Calculated properties

compound & system & functional & remark & result \\
\hline
HfO2/SiO2 on Si0.75Ge0.25(001) strained to Si & Si vacancy (charge -1; spin moment 1 μB; 7.3 Å into the Si0.75Ge0.25 from the Si0.75Ge0.25/SiO2 interface at the channel's upper face; nearest its centre are Ge at 2.0 Å, Ge at 2.0 Å and Si at 2.0 Å) in a stack & PBEsol on HSE06 geometries & atoms' shifts narrowly missed their lab check; one small model of the interface; the alloy is an ordered stand-in & defect-induced initial-state Si 2p CLS of a single atom at 4.4 Å from the centre of the defect -0.20 eV \\
amorphous SiO$_{2}$ film on amorphous InGaZnO$_{4}$ & O vacancy with added S (charge 0; 0.7 Å into the amorphous InGaZnO4 from the interface; nearest its centre are S at 0.0 Å, Si at 2.1 Å and Ga at 2.3 Å) in a stack & PBEsol on HSE06 geometries & atoms' shifts narrowly missed their lab check; one small model of the interface & defect-induced initial-state Si 2p CLS of a single atom at 2.1 Å from the centre of the defect 0.11 eV; defect-induced initial-state Ga 2p CLS of a single atom at 2.3 Å from the centre of the defect -0.02 eV; defect-induced initial-state In 3d CLS of a single atom at 2.6 Å from the centre of the defect 0.10 eV; initial-state O 1s BE shift due to the defect for the atom with the lower of 2 distinct values 3.0 Å from its center -0.04 eV; defect-induced ΔE$_{B}$(O 1s) (initial state, averaged over 4 atoms 3.0 Å from the defect center, higher of 2 distinct values there) 0.05 eV; initial-state O 1s BE shift due to the defect for the atom with the lower of 2 distinct values 3.1 Å from its center -0.01 eV \\